DFT results

DFT (r2SCAN) gives a (001) slab of ErScZr2Ru4 in No. 123 a WF of 2.57 eV.